{"compound": "Mg3CdV2F12", "space_group": "Cmm2", "method": "r2SCAN+U", "shear modulus G [GPa]": 38, "Young's modulus (Y) [GPa]": 101}
{"compound": "La2NSeF", "space_group": "P21/m, No. 11", "method": "r2SCAN meta-GGA", "shear modulus G [GPa]": 36, "Young's modulus (Y) [GPa]": 92}
{"compound": "CaZr20Nb6N27", "space_group": "Fm-3m", "method": "DFT (PBEsol)", "shear modulus G [GPa]": 165, "Young's modulus (Y) [GPa]": 412}
{"compound": "Ti4ZnN2", "space_group": "Cmcm", "method": "r2SCAN meta-GGA", "shear modulus G [GPa]": 124, "Young's modulus (Y) [GPa]": 307}
{"compound": "CaN4", "space_group": "Cmmm, No. 65", "method": "r2SCAN meta-GGA", "shear modulus G [GPa]": 14, "Young's modulus (Y) [GPa]": 38}
{"compound": "CuGe3Se4", "space_group": "R-3m, No. 166", "method": "r2SCAN+rVV10", "shear modulus G [GPa]": 17, "Young's modulus (Y) [GPa]": 44}
{"compound": "ordered In0.25Ga0.25Al0.5Sb", "space_group": "I-42m, No. 121", "method": "r2SCAN meta-GGA", "shear modulus G [GPa]": 30, "Young's modulus (Y) [GPa]": 76}
{"compound": "Zr32BC24N7", "space_group": "P4/mmm, No. 123", "method": "r2SCAN meta-GGA", "shear modulus G [GPa]": 180, "Young's modulus (Y) [GPa]": 431}
{"compound": "Mg3Ni5Pt", "space_group": "R-3m", "method": "r2SCAN meta-GGA", "shear modulus G [GPa]": 65, "Young's modulus (Y) [GPa]": 169}
{"compound": "Li3Ca2PN4", "space_group": "P21/m, No. 11", "method": "r2SCAN meta-GGA", "shear modulus G [GPa]": 73, "Young's modulus (Y) [GPa]": 174}
{"compound": "CsZr3N4", "space_group": "R-3m, No. 166", "method": "r2SCAN meta-GGA", "shear modulus G [GPa]": 88, "Young's modulus (Y) [GPa]": 220}
{"compound": "Al4As2Se3", "space_group": "Imm2, No. 44", "method": "r2SCAN meta-GGA", "shear modulus G [GPa]": 28, "Young's modulus (Y) [GPa]": 71}
{"compound": "ThMo6Se6S2", "space_group": "R-3", "method": "r2SCAN+rVV10", "shear modulus G [GPa]": 55, "Young's modulus (Y) [GPa]": 139}
{"compound": "Ta2CSe", "space_group": "P4/nmm, No. 129", "method": "r2SCAN meta-GGA", "shear modulus G [GPa]": 42, "Young's modulus (Y) [GPa]": 107}
{"compound": "D03 TbMg3", "method": "r2SCAN meta-GGA", "shear modulus G [GPa]": 30, "Young's modulus (Y) [GPa]": 73}
{"compound": "Zr3GeO8", "space_group": "I-42m, No. 121", "method": "DFT (PBEsol)", "shear modulus G [GPa]": 66, "Young's modulus (Y) [GPa]": 180}